Computed values

At the optB88-vdW//rev-vdW-DF2 level, the reaction N2O* → N2* + O* on Ru(0001) precovered with 2.9 CH2CHCH2 per nm² (1.02 nm² cell) (remark: the same calculation in rev-vdW-DF2 missed its lab check on clean surfaces' barriers; the clean surface's value is doubtful) shows an energy of the transition state less that on the clean surface, both relative to the gas of -0.24 eV. According to optB88-vdW//rev-vdW-DF2, the splitting of surface-bound NH3 into surface-bound NH2 and one H adatom on Mo(321) with C6H5C2H5 preadsorbed at an areal density of 1.2 nm⁻² (1.67 nm² cell, PhEt: ethylbenzene) (remark: the same calculation in rev-vdW-DF2 missed its lab check on clean surfaces' barriers; the clean surface's cell may differ in width) has an energy of the transition state less that on the clean surface, both relative to the gas of 0.07 eV.